First-principles data

r2SCAN on HSE06 geometries predicts that a Ca_Al center in AlN (aluminum nitride) (charge +1, spin 1, about Cs symmetry, nucleus: Ca with 5 N at 2.16 to 2.85 Å, part of the defect, 2.23 Å from the atom with the most spin) has a spin density integrated over the atom's Voronoi cell of 0.097 electrons.
HSE06-D3(BJ)//r2SCAN+rVV10 with a CCSD(T) cluster correction gives the reaction N-H* + GeH4 → N-GeH3* + H2 (first ligand exchange) on (0001)-oriented beta-Si3N4 with surface concentrations of 6.0 NH2/nm2 and 6.0 NH/nm2 (in-plane supercell area of 1.50 nm²) (remark: not checked against measurements) a binding energy of the reactant to the surface (negative if bound) of -0.27 eV, a reaction energy from separated reactants to separated products of -0.09 eV, a relative energy of the adsorbed product state before desorption (separated reactants = 0) of -0.16 eV and a desorption energy of the gas-phase product of 0.07 eV.
r2SCAN gives vacancy-assisted iridium migration in RuSi (ruthenium monosilicide) (Pm-3m, no. 221) (replacing silicon, with a silicon-site vacancy as its partner) (remark: not checked against measurements) a binding energy of the solute–vacancy pair (positive values mean binding) of 0.09 eV.
HISS gives the F_C-V_C complex in 4H-silicon carbide (both on k sites of C, spin moment 1 μB in charge state 0 and 0 μB in charge state -1) (remark: this method missed its lab check) an E(0/-) - E_VBM of 2.65 eV and an E_CBM - E(0/-) of 1.04 eV.